When a Si atom (bonded to 2 H and 2 I, and to O of the surface) of intact adsorbed SiH2I2 on clean MgO(100) (adsorbed at a surface density of 0.71 × 10¹⁴ per cm²) is calculated with r²SCAN+rVV10, the Si–H bond length is 1.50 angstrom, the Si–I bond length is 2.64 angstrom, the Si–O(surf) bond length is 1.69 angstrom and the vertical distance above the highest heavy atom of the adsorbate-free surface is 2.0 angstrom. When an Ir_i center in beta-trisilicon tetranitride (charge -2, spin 1/2, about C3h symmetry, nucleus: Si with 4 N at 1.72 to 1.74 Å, 6.05 Å from the atom with the most spin, mean of 6 alike) is calculated with HSE06 (remark: this charge is never the stable one), the site spin magnetisation (Voronoi-cell integration) is 0.000 electrons. When a Na_i center in tellurobismuthite (dibismuth tritelluride) is calculated with HSE06, the closest sodium–tellurium distance, charge state +1 is 3.02 angstrom. When a Ti atom (bonded to 4 O, and to 2 Mo of the surface) of intact adsorbed Ti(OMe)4 on adsorbate-free Mo (110) facet (adsorbed at a surface density of 0.89 × 10¹⁴ per cm²) is calculated with RPBE ΔSCF on r²SCAN+rVV10 geometries (remark: not checked against measurements; less sure for a transition metal in a compound), the core-level Ti 2p3/2 binding-energy shift (relative to Ti bonded to 4 O in gaseous Ti(OMe)4, after adding the adsorbate-free surface's work function) is -3.35 eV. When a Ga atom (bonded to 5 O; 3.87 Å from the defect) at an O vacancy (charge +2; the missing O was bonded to 3 Ga and 1 Zn; nearest metals Zn at 2.3 Å, Ga at 2.4 Å, Ga at 2.5 Å, Ga at 2.6 Å and Ga at 3.2 Å) in amorphous GaZnO_x (Ga/Zn = 5/1) is calculated with HSE06 on r²SCAN geometries (remark: such values missed their lab check; a learned potential made the glass; includes a lasting rearrangement of the glass), the ⁷¹Ga C_Q is -28.4 MHz. We ran transition-state theory on r²SCAN+rVV10 on the reaction Ge-Se + H2 → Ge-H + H-Se of one molecule with one Ge-Se bond in GeSe2 in the amorphous state (site selected as typical, Ge–Se distance 2.38 Å, first shell of 4 Se for the attacked Ge and 2 Ge for the leaving Se, Ge–Se–Ge = 80°) (remark: not checked against measurements; a learned potential made the glass; other bonds change too; no tunnelling or back reaction) and found that its log10 of the pre-exponential factor in s⁻¹ at 25 °C, including the zero-point contribution is 9.2, its log10 of the pre-exponential factor in s⁻¹ at 400 °C, including the zero-point contribution is 9.1 and its log10 of the pre-exponential factor in s⁻¹ at 900 °C, including the zero-point contribution is 9.0. We ran HSE06 on Ga-site W with added H close to the a-HfO2/a-InGaZnO4 interface (1.4 Å into the a-InGaZnO4 from interface 1) (remark: one site in one model; a metastable level; the glass itself may hold the carrier; includes a wider rearrangement of the stack; not checked against measurements) and found that its ε(+3/+2) − E_VBM, a-InGaZnO4 is 2.54 eV. When missing O atom near the interface of amorphous Al2O3 with amorphous SiO2 (1.2 Å into the a-Al2O3 from interface 1) is calculated with TASK (remark: one site in one model; the defect moves or rebonds away from this site; the same calculation in HSE06 missed its lab check), the ε(0/-2) − E_VBM, a-Al2O3 is 4.24 eV.